Computed values

1. YScInN3 [I4mm], +1.6% equibiaxial strain in (001): r²SCAN (remark: doubtful: two programs disagree under PBEsol) d_min(Sc–first shell) 2.203 Å
2. Rb2YScSe4 [P2/m]: r²SCAN d_min(Sc–first shell) 2.767 Å, largest Sc–ligand distance in the first coordination shell 2.782 Å